Ni2InSb in Pmn21, (100) surface, 7.6 Å film / AM05 (remark: doubtful: it includes the strain energy of another functional's geometry) / surface energy: 1.3 J/m²
(0 1 0)-oriented Ga₃Al₂P₄As surface in Cm, No. 8, slab thickness = 3.9 Å / WC (remark: doubtful: it includes the strain energy of another functional's geometry) / surface energy: 0.7 J/m²
(0001)-oriented alpha-cobalt surface in P6₃/mmc, No. 194, slab thickness = 13.9 Å / DFT-PBEsol / surface energy: 2.5 J/m²; vs expt.: Co (β (HCP), P63/mmc): mean surface energy 2.1 J/m²
(0 0 1)-oriented rutile titanium dioxide surface, slab thickness = 4.4 Å / MACE-MPA-0 (machine-learned potential) / surface energy: 1.7 J/m²; vs expt.: TiO2 (rutile, P42/mnm): mean surface energy 2.2 J/m² (calorimetry)
(11-20)-oriented NaAlSSe surface in R3m, No. 160, slab thickness = 16.2 Å / DFT-PBE (remark: doubtful: it includes the strain energy of another functional's geometry) / surface energy: 0.3 J/m²
rutile SnO2 in P42/mnm, (110) surface, 10.1 Å film / DFT-PBEsol / surface energy: 1.2 J/m²
TiPdGe in P-62m, (10-10) surface, 3.8 Å film / DFT-PBEsol / surface energy: 1.9 J/m²
Na3In2CoO6 in C2/m, (010) surface, 14.1 Å film / PBEsol+U (remark: doubtful: it includes the strain energy of another functional's geometry) / surface energy: 1.4 J/m²
(1 0 0)-oriented ordered AlP₀.₅As₀.₅ surface in P-4m2, No. 115, slab thickness = 6.0 Å / DFT (LDA) (remark: doubtful: it includes the strain energy of another functional's geometry) / surface energy: 1.1 J/m²
(1 0 0)-oriented ordered Hf₀.₆Ti₀.₄N surface in C2/m, No. 12, slab thickness = 18.2 Å / PET-MAD-S 1.6 (machine-learned potential) / surface energy: 2.8 J/m²
(11-20)-oriented WC-type molybdenum phosphide surface, slab thickness = 11.3 Å / DFT-PBE / surface energy: 2.4 J/m²
(1 0 0)-oriented HfW surface in Cmmm, No. 65, slab thickness = 10.0 Å / DFT-PBEsol (remark: doubtful: it includes the strain energy of another functional's geometry) / surface energy: 2.5 J/m²
(0001)-oriented β-germanium nitride surface, slab thickness = 7.7 Å / DFT (LDA) (remark: doubtful: it includes the strain energy of another functional's geometry) / surface energy: 2.3 J/m²
FeCoAs2 in Pmn21, (010) surface, 10.4 Å film / MACE-MPA-0 (machine-learned potential) / surface energy: 1.7 J/m²
(0001)-oriented Li₂AgP surface in P6₃/mmc, No. 194, slab thickness = 3.8 Å / PW91 / surface energy: 0.5 J/m²
Ba2SnPbO6 in I4/m, (100) surface, 8.9 Å film / rVV10 (remark: doubtful: it includes the strain energy of another functional's geometry) / surface energy: 1.2 J/m²